First-principles data

According to r²SCAN, a film of PtGe2 on ZnO(0001) has an interfacial energy of 1.03 J m-2. According to r²SCAN, a film of Ti3Cu4 on InP(001) has an interfacial energy of -0.83 J m-2.